Calculated properties

compound & space group & case & theory & remark & result \\
\hline
NiCl2(10-14) & - & reaction Ni* + Cl* + H(Me2amd)(g) → Ni(Me2amd)* + HCl(g) (Me2amd = N,N'-dimethylacetamidinate) at a top Ni atom (originally bonded to 5 Cl), 1.44 nm² cell & HSE06-D3(BJ)//r2SCAN+rVV10 & not checked against measurements & ligand uptake energy (negative = exothermic) 0.15 eV \\
4H-silicon carbide & - & chromium at the silicon position (Cr_Si), 4H polytype, charge -2, spin 2, on the quasi-cubic site of Si, about C3v symmetry, nucleus: Si with 4 C at 1.83 to 1.91 Å, 3.07 Å from the atom with the most spin, mean of 3 alike & hybrid DFT (HSE06) & the isotropic part lacks core polarization & A_iso(²⁹Si) -5.75 MHz; anisotropic ²⁹Si hyperfine constant b (A∥ = a + 2b) -0.69 MHz \\
SiH2Br2 on Si-terminated Mo3Si(110) & - & - & rev-vdW-DF2 & this method missed its lab check on binding energies; some starts fell apart, so it may be short-lived & free energy of adsorption with harmonic vibrational contributions at 200 °C and 10 Pa -0.39 eV; free energy of adsorption with harmonic vibrational contributions at 300 °C and 10 Pa -0.13 eV; free energy of adsorption with harmonic vibrational contributions at 400 °C and 10 Pa 0.14 eV \\
SiMe3(OH) adsorbed on bare Ru(0001) & - & coverage 0.99 per nm², intact & r2SCAN+rVV10 & - & net QTAIM charge of the adsorbate 0.00 e; adsorption-induced work function change -1.16 eV \\
clean wurtzite ZnO(10-10) & - & Cl atom (in ClMoO2; bonded to Mo, and to Zn of the surface) of the adsorbed product of the step MoO2Cl2 → MoO2Cl* + Cl*, coverage 0.75 per nm² & HSE06 ΔSCF on r2SCAN+rVV10 geometries & not checked against measurements; the product may have lower forms & Cl 2p3/2 binding energy minus that of Cl bonded to Mo in gaseous MoO2Cl2 -2.18 eV \\
gaseous InMe(acac)⁺ & - & singlet, cation of: (acetylacetonato)(methyl)indium & ωB97X-D3(BJ) & - & distance from central In to ligand C 2.085 Å; distance from central In to ligand O 2.028 Å; bond angle ∠(C–In–O) 135 °; O–In–O angle 91 ° \\
otherwise adsorbate-free Ge(001)-2×1 at +1.5% in-plane strain & - & reaction H* + H* → H2(g) (recombinative desorption) at the two atoms of one dimer (Ge-H and Ge-H), 2.64 nm² cell & transition-state theory on RPBE//r2SCAN+rVV10 & r2SCAN+rVV10 missed its lab check on barriers & log10 of the rate coefficient for crossing the barrier, in s⁻¹, at 300 °C -0.9; log10 of the rate coefficient for crossing the barrier, in s⁻¹, at 400 °C 1.3; log10 of the rate coefficient for crossing the barrier, in s⁻¹, at 500 °C 2.9 \\
amorphous oxide with a metal composition of In:Ga:Zn = 2:3:1 & - & In atom (neighbours O at 2.03, 2.09, 2.11, 2.13 and 2.43 Å; nearest metal Ga at 3.14 Å; 2.42 Å from the defect) at an O vacancy (charge +1; the missing O was bonded to 2 In, 1 Ga and 1 Zn; nearest metals Zn at 1.6 Å, In at 1.9 Å, In at 2.4 Å, Ga at 2.6 Å and Ga at 3.7 Å) & HSE06 on r2SCAN geometries & not checked against measurements; a learned potential made the glass; it may ionize in a larger cell; this method's Ga and In couplings were 30 to 70% too small in two measured radicals; the isotropic part lacks core polarization; this form is never the stable one in HSE06 & ¹¹⁵In isotropic hyperfine coupling constant 70.2 MHz; ¹¹⁵In A-tensor principal value (smallest by absolute value) 69.2 MHz; ¹¹⁵In A-tensor principal value (middle by absolute value) 70.1 MHz; principal value of A(¹¹⁵In) with the largest magnitude 71.5 MHz \\
gas-phase reaction TeH(iBu) → TeH + iBu & - & - & CCSD(T)//PBE0-D3(BJ) & spin-orbit coupling is treated only roughly & bond strength as the dissociation enthalpy at T = 298 K 220.2 kJ mol⁻¹ \\
tetragonal BTO & - & phosphorus in an interstitial position (P_i) & DFT (r2SCAN) & the perfect host is probably unstable at 0 K & nearest-neighbour P–O distance, charge state +5 1.52 Å; nearest-neighbour P–O distance, charge state +3 1.54 Å; nearest-neighbour P–O distance, charge state -1 1.60 Å \\
reaction Mo((CH3)3CN)2(N(CH3)2)2* + O* → Mo((CH3)3CN)2(CH3NCH2)(N(CH3)2)* + OH* on Mo(110) precovered with 9.1 O per nm² & - & 1.75 nm² cell & harmonic transition-state theory on optB88-vdW//rev-vdW-DF2 & the same calculation in rev-vdW-DF2 missed its lab check on clean surfaces' barriers; the layer rearranges into a higher form than its reference, and a lower one may exist; may be too fast, as any rise to the separated fragments isn't counted & log10 of the forward rate coefficient in s⁻¹ per surface site at 200 °C, for unit coverages of the reactants -1.4; log10 of the forward rate coefficient in s⁻¹ per surface site at 300 °C, for unit coverages of the reactants 1.1; log10 of the forward rate coefficient in s⁻¹ per surface site at 400 °C, for unit coverages of the reactants 2.8 \\
gas-phase reaction MoOF4 + HOSiH2OSiH2OH → Mo(OSiH2OSiH2OH)(OH)F4 & - & path: proton relay through the neighboring OH; second reactant: a molecular model of a pair of neighbouring silanols; surface modeled: silica & transition-state theory with Eckart tunneling on ωB97M-V//ωB97X-D3(BJ) & not checked against measurements; the direct proton transfer may be lower & base-10 logarithm of the limiting high-pressure rate constant k_∞ in cm³ molecule⁻¹ s⁻¹ at 100 °C -24.3; base-10 logarithm of the limiting high-pressure rate constant k_∞ in cm³ molecule⁻¹ s⁻¹ at 200 °C -22.7; base-10 logarithm of the limiting high-pressure rate constant k_∞ in cm³ molecule⁻¹ s⁻¹ at 300 °C -21.6; base-10 logarithm of the limiting high-pressure rate constant k_∞ in cm³ molecule⁻¹ s⁻¹ at 400 °C -20.8 \\
gas-phase reaction H2O + Si(OH)3(Si(OH)3) → SiH(OH)3 + Si(OH)4 & - & second reactant: a molecular model of an oxygen vacancy, which is an Si-Si bond; surface modeled: silica & ωB97X-D3(BJ) & - & change in entropy from reactants to products at 298 K and 1 bar 19.8 J/(mol K); ΔZPE of reaction 0.9 kJ mol⁻¹ \\
amorphous SiO2 with 4.1 OH per nm² & - & reaction O-H* + SiMe3(NC4H8) → O-SiMe3* + pyrrolidine (first ligand exchange), 1.45 nm² cell & r2SCAN+rVV10 & not checked against measurements; one patch of a glass that a learned potential made & adsorption energy of the reactant before it reacts (negative values mean binding) -1.20 eV; reaction energy from separated reactants to separated products -0.97 eV; reaction energy to the adsorbed product state, referenced to the separated reactants, before desorption -1.88 eV; ΔE_des of the gaseous product 0.92 eV \\
cubic indium phosphide & F-43m & tin at the phosphorus position (Sn_P) & hybrid DFT (HSE06) & - & nearest-neighbour Sn–In distance, charge state +1 2.68 Å; distance of the Sn atom from the lattice site, charge +1 0.08 Å; nearest-neighbour Sn–In distance, charge state 0 2.68 Å; distance of the Sn atom from the lattice site, charge 0 0.03 Å; nearest-neighbour Sn–In distance, charge state -1 2.65 Å; distance of the Sn atom from the lattice site, charge -1 0.04 Å \\
gaseous HfBr3⁻ & - & singlet, anion of: hafnium tribromide & r2SCAN-D4//ωB97X-D3(BJ) & - & ΔE_elec(triplet − singlet) 0.19 eV \\
amorphous In-Ga oxide (In:Ga = 1:1) & - & O atom (bonded to 2 In and 2 Ga; 3.21 Å from the defect) at an O vacancy (charge 0; the missing O was bonded to 3 In and 1 Ga; nearest metals Ga at 1.8 Å, In at 1.8 Å, In at 2.2 Å, In at 2.5 Å and Ga at 3.3 Å) & HSE06 on r2SCAN geometries & such values missed their lab check; a learned potential made the glass & ¹⁷O QCC (C_Q) -2.15 MHz \\
O dangling bond (backed by one Si) with added H near the interface of SiO2 on Si0.75Ge0.25(110) strained to Si & - & 5.8 Å into the amorphous SiO2 from interface 1 & HISS & one site in one model; shallow levels aren't counted; a lower structure may be missing & defect charge q stable over the whole Si0.75Ge0.25 bandgap 0.00 e \\
gas-phase dissociative ionization e⁻ + MeOCH2CH2OMe → CH3OCH2CH2OCH2⁺ (rearranged) + H + 2 e⁻ & - & parent molecule: 1,2-dimethoxyethane & r2SCAN-D4//ωB97X-D3(BJ) & - & thermodynamic threshold energy at 0 K 10.17 eV \\
regular Si-O bond near the interface of Al2O3 on Si(001) & - & 0.0 Å into the Si from interface 1, the upper (001) face of Si against Al2O3, total charge 0, reaction: Si-O + H2 → Si-H + H-O & r2SCAN+rVV10 + transition-state theory with a kT/h prefactor & one path at one site in one model; not checked against measurements & decadic logarithm of the forward rate constant in 1/s, corrected for zero-point energy, at 125 °C -17.8; decadic logarithm of the forward rate constant in 1/s, corrected for zero-point energy, at 400 °C -5.0; common logarithm of the zero-point-corrected back-reaction rate in s⁻¹ at 125 °C 7.6; common logarithm of the zero-point-corrected back-reaction rate in s⁻¹ at 400 °C 10.0 \\
gas-phase reaction CH3CH2CH2CH3 → 2 C2H5 & - & - & a collision-limit estimate on r2SCAN-D4//PBE0-D3(BJ) with Lindemann falloff & not checked against measurements & log₁₀ k_ub (s⁻¹), upper bound at T = 300 °C and p(N2) = 100 Pa -9.0 \\
an O vacancy near the interface of amorphous HfO2 on amorphous InGa3Zn2O8 & - & 1.0 Å into the amorphous HfO2 from interface 1, at a site bonded to 3 Hf & hybrid DFT (HSE06) & one site in one model & net spin polarization N↑ − N↓ in charge state +1 1 μ_B; shortest distance between Hf atoms on opposite sides of the vacancy, charge state +1 3.40 Å; maximum Hirshfeld spin moment on a single atom (Hf), charge state +1 0.35 μ_B \\
monoclinic hafnia & - & molybdenum in an interstitial position (Mo_i), net spin 1 μB at charge +5 and 2 μB at charge +4 & hybrid DFT (HSE06) & the spin is unsure; an unsure charge correction; such energies were too low in their lab check & vertical transition energy for radiative electron capture, initial charge state +5 3.44 eV; vertical photoionization energy for electron emission from charge state +4 5.36 eV \\
amorphous-phase InGaZnO4 & - & Ga atom (neighbours O at 1.79, 1.82, 1.94 and 2.06 Å; nearest metal Ga at 2.90 Å; 2.28 Å from the defect) at an O vacancy (charge +2; the missing O was bonded to 2 Ga and 1 Zn; nearest metals Zn at 1.6 Å, Ga at 2.3 Å, Ga at 2.3 Å, Ga at 2.6 Å and Ga at 3.2 Å) & LAK on r2SCAN geometries & such values missed their lab check; a learned potential made the glass & ⁷¹Ga quadrupole coupling constant (C_Q) 56.2 MHz; asymmetry parameter of the nuclear quadrupole interaction 0.74 \\